DFT results

According to r²SCAN + Boltzmann transport, Pd₃Be (Cmcm) (remark: this method missed its lab check) has a ρa(295 K), phonon-limited of 3.72 μΩ-cm, an electrical resistivity due to phonon scattering at 295 K, current along b of 5.57 μΩ-cm, an electron-phonon resistivity at 295 K along [001] of 7.69 μΩ-cm and an orientationally averaged phonon-limited resistivity at 295 K of 5.19 μΩ-cm.
According to RPBE + Boltzmann transport, Au₂TiAl (Fm3̄m) (remark: the same calculation in r2SCAN missed its lab check; the phonons aren't converged; the lattice has imaginary phonons at 295 K in one or more functionals) has an intrinsic (phonon-limited) resistivity ρ at 295 K of 51.5 μΩ-cm and an intrinsic (phonon-limited) resistivity ρ at 373 K of 65.0 μΩ-cm.